Simulation summary

| Formula | System | Functional | Remark | Mo 3d5/2 core-electron binding energy (CEBE) from EF on a scale anchored to one measured line [eV] | XPS chemical shift of Mo 3d5/2 from the substrate component [eV] |
|---|---|---|---|---|---|
| Mo(110), with half a layer of O in threefold hollows (2×1) | surface Mo atom (bonded to O and 10 Mo, and to O of the adsorbate; 1.1 Å below the adsorbate-free surface's top heavy atom) beside the adsorbed product of the step H2O → OH* + H* (H2O dissociates at a bond to H), coverage 0.89 per nm² | RPBE ΔSCF on r²SCAN+rVV10 geometries | the product may have lower forms | 228.11 | 0.22 |